Simulation summary

Formula; Space group; Case; Theory; Result
Ti2TaNi2Al5; P4/mbm; (101) surface, 5.3 Å film; PBEsol+DMFT; "largest lasting magnetic moment of any d shell in the paramagnetic regime 0.215 Bohr magnetons; highest instantaneous on-site magnetic moment of the d electrons 1.663 Bohr magnetons; quasiparticle mass enhancement 1/Z 1.143"
CaPd₂Sn; -; film with its surfaces parallel to the (100) planes, thickness t ≈ 8 Å (ordered-cell indices), Pb substitution at the outermost Sn sites; r²SCAN; density of electronic states g(E) within roughly 0.2 eV on either side of the Fermi level 0.546 states/eV per atom
DyFe₄Si₂; P4₂/mnm, No. 136; -; r²SCAN; theoretical energy band gap 0.00 eV
La3Rh9B2Sb; P-3m1; -; OFR2; density of electronic states g(E) within roughly 0.4 eV on either side of the Fermi level 0.696 states/eV per atom
Sc2FeSiGe; C2/m; -; HSE06; theoretical energy band gap 0.00 eV
MgCuIn4; I4/mcm; neutral In vacancy, 24-atom cell; rev-vdW-DF2; density of electronic states g(E) within roughly 0.4 eV on either side of the Fermi level 0.375 states/eV per atom
Zr₂TaRh (110) surface; P4/mmm, No. 123; slab thickness = 9.3 Å; r²SCAN; "average nearest-neighbour interatomic distance 2.780 Å; film thickness measured between the outermost atomic centers 7.120 Å; minimum atomic pair distance r_min 2.703 Å"
TaNb₂W₂Si₁₀ (001) surface; Fmmm, No. 69; slab thickness = 11.4 Å; r²SCAN; density of electronic states g(E) within roughly 0.2 eV on either side of the Fermi level 0.473 states/eV per atom